Computed values

We ran r²SCAN on the B<sub>4</sub>WY(010) surface [#55] (d<sub>slab</sub> = 5.8 Å) and found that its calculated E<sub>g</sub> is 0.0 eV.

When the Al<sub>5</sub>Sc<sub>6</sub>Zn(010) surface [#65] (d<sub>slab</sub> = 21.2 Å) is calculated with r²SCAN+D3(BJ), the surface energy σ is 1.6 J/m^2.

We ran PET-OMat-S (machine-learned potential) on the MgZn2-type EuMg<sub>2</sub>(10-10) surface (d<sub>slab</sub> = 16.2 Å) and found that its surface energy σ is 0.6 J/m^2.

We ran r²SCAN+rVV10 on the (110) surface of WIrCo2 [Cmcm] (9.1 Å film) and found that its E<sub>vac</sub> − E<sub>F</sub> is 5.1 eV.

When BiO<sub>3</sub>V [#62] is calculated with HSE, the net magnetic moment μ is 0.4 μB/atom.

When the (010) surface of Sc3AlN4 [Pmmn] (11.1 Å film) is calculated with HSE03, the calculated E<sub>g</sub> is 1.3 eV.

We ran GGA-PBEsol on the BaFeP(100) surface [#129] (d<sub>slab</sub> = 5.7 Å) and found that its net magnetic moment μ is 0.2 μB/atom.

We ran sX-LDA on Cd<sub>2</sub>HgMgTe<sub>4</sub> [#156] and found that its calculated widest DOS gap near the Fermi level E<sub>F</sub> is 0.908 eV and its calculated occupied-unoccupied gap is 0.908 eV.

We ran HISS on the Ag<sub>4</sub>Al(110) surface [#87] (d<sub>slab</sub> = 13.5 Å) and found that its density of states within about 0.2 eV of the Fermi energy is 0.254 states/eV per atom.

When the MoW<sub>2</sub>(001) surface [#63] (d<sub>slab</sub> = 4.5 Å) is calculated with LDA (VWN) (remark: doubtful: it includes the strain energy of another functional's geometry), the surface energy σ is 3.3 J/m^2.

We ran MACE-MPA-0 (machine-learned potential) on Sn<sub>5</sub>Te<sub>6</sub> [#12] and found that its K<sub>0</sub> is 26 GPa.

We ran vdW-DF-C09 on ordered BaSe<sub>0.75</sub>Te<sub>0.25</sub> [#139] and found that its cell volume per atom is 37 A^3/atom.

When a neutral vacant gold site (VAu) (next to 3 Au) in Au<sub>3</sub>GaSr<sub>2</sub> [#25] (24-atom supercell, elemental reference states) is calculated with HSE (remark: doubtful: it includes the strain energy of another functional's geometry), the E<sub>form</sub> is 1.0 eV.

We ran r²SCAN on a neutral vacant rhodium site (VRh) (site 3 of 3) in Ga<sub>3</sub>Rh<sub>2</sub>Ru [#164] (cell size N<sub>atoms</sub> = 36) and found that its density of states within about 0.4 eV of the Fermi energy is 0.295 states/eV per atom.

We ran r²SCAN on MgNiPdSc [#216] and found that its a-axis lattice constant is 6.326 Å.

We ran SevenNet-l3i5 (machine-learned potential) on Al<sub>2</sub>Cu<sub>4</sub>Ti<sub>3</sub> [#164] and found that its modulus of rigidity (Hill average) is 35.96 GPa, its E<sub>Hill</sub> is 98.81 GPa, its elastic tensor component C<sub>11</sub> is 189.9 GPa, its elastic tensor component C<sub>12</sub> is 106.1 GPa, its elastic tensor component C<sub>13</sub> is 87.53 GPa and its elastic tensor component C<sub>33</sub> is 233.6 GPa.

When Ba<sub>4</sub>Bi<sub>2</sub>KO<sub>10</sub>Rb [#12] is calculated with MACE-MPA-0 (machine-learned potential), the modulus of rigidity (Hill average) is 29.10 GPa, the E<sub>Hill</sub> is 75.86 GPa, the frequency of the highest optical mode at Γ in the computed cell is 586.0 cm⁻¹, the KBa<sub>2</sub>BiO<sub>5</sub>–RbBa<sub>2</sub>BiO<sub>5</sub> mixing energy (Immm endmembers as reference) is -0.599 meV atom⁻¹, the Poisson's ratio (Voigt–Reuss–Hill average) is 0.303 and the longitudinal wave velocity of the polycrystalline aggregate is 4.221 km/s.

We ran WC on a (10-11) film of MgZr2 (about 14 Å thick, with In for the outermost Mg) and found that its density of states within about 0.2 eV of the Fermi energy is 1.061 states/eV per atom.

We ran OFR2 on La<sub>3</sub>Pd<sub>2</sub>Sn<sub>4</sub> [#12] and found that its density of states within about 0.2 eV of the Fermi energy is 0.542 states/eV per atom.

We ran GGA-PBEsol on the C<sub>2</sub>TaZr(010) surface [#12] (d<sub>slab</sub> = 8.0 Å) and found that its E<sub>vac</sub> − E<sub>F</sub> is 3.7 eV.

When iron on the cobalt site (FeCo) in Co<sub>4</sub>Ge<sub>4</sub>Zr<sub>3</sub> [#12] (1 out of 12) is calculated with r²SCAN, the substitutional energy is -0.3 eV.

When tin on the arsenic site (SnAs) in As<sub>4</sub>Ca<sub>5</sub>P<sub>4</sub> [#12] (1 out of 8) is calculated with r²SCAN50, the maximum local spin moment is 0.206 μB.

When a neutral vacant lanthanum site (VLa) (next to 4 Cu and 3 Ir) in CuIr<sub>3</sub>La<sub>4</sub> [#25] (32-atom supercell, elemental reference states) is calculated with PET-OMAD-S (machine-learned potential) (remark: doubtful: it relaxed to a cell whose proportions differ from the given one's by over 8%), the E<sub>form</sub> is 3.2 eV.

We ran HSE12s on the (10-10) surface of Na3LaCl6 [R-3] (8.1 Å film) (remark: doubtful: it includes the strain energy of another functional's geometry) and found that its surface energy σ is 0.2 J/m^2.